Within DFT-r2SCAN, Fe1 Pa1 Ru2 [I4/mmm] is found to have an E_f of -0.20 eV per atom.